Computed values

WC run on trigonal Ga2AlN2P [P3m1] (remark: doubtful: it includes the strain energy of another functional's geometry) finished: formation energy = -0.49 eV per atom
DFT-LDA run on rhombohedral In3Ga2Al2As7 [R3m] finished: formation energy = -0.31 eV per atom
optB88-vdW run on trigonal TiPtTe4 [P-3m1] finished: formation energy = -0.58 eV per atom
DFT (PBEsol) run on orthorhombic Be2CdS2Se [Cmc2_1] finished: formation energy = -0.86 eV per atom